Simulation summary

Task: estimate the PBEsol result for a (010)-oriented GeSn2N4 surface in P21/m, #11 (8.3 Å film).
Answer: ionization potential 5.73 eV

Task: estimate the PBE result for CrHfCN in Cm.
Answer: largest local spin magnetic moment μ_spin 1.964 μ_B

Task: estimate the PBE result for a (100)-oriented Cu2TlSe2 surface in I4/mmm, #139 (3.8 Å film).
Answer: work function Φ 4.88 eV

Q: What does PW91 give for the (11-20) surface of C2Si in P3m1 (8.8 Å film) (remark: doubtful: it includes the strain energy of another functional's geometry)?
A: The E_surf is 2.04 J m⁻².

Task: estimate the r²SCAN+rVV10 result for the (010) surface of InScAl2O6 in P21/c (7.7 Å film).
Answer: theoretical band gap 2.20 eV

Task: estimate the rev-vdW-DF2 result for an antimony-for-tellurium substitution (site 1 of 4) in ordered W0.25Mo0.75STe in P3m1, #156 (1 in 12).
Answer: energy of substitution 0.93 eV

Task: estimate the PBE result for a (11-20)-oriented HfSiC2 surface in P3m1, #156 (5.0 Å film).
Answer: E_surf 1.80 J m⁻²

Task: estimate the LDA result for the (11-20) surface of WC-type MoN in P-6m2 (7.1 Å film).
Answer: density of states within about 0.2 eV of the Fermi energy 0.650 states/eV per atom